With r²SCAN+SOC, we obtain for MoNb$_2$V$_3$ (R-3m) ((0001)-plane biaxial strain: -3%, cell clamped out of plane) (remark: doubtful: the average over energy may be far from the value at the Fermi level itself, and can even change the other way) a density of electronic states g(E) within roughly 0.2 eV on either side of the Fermi level of 0.648 states/eV per atom.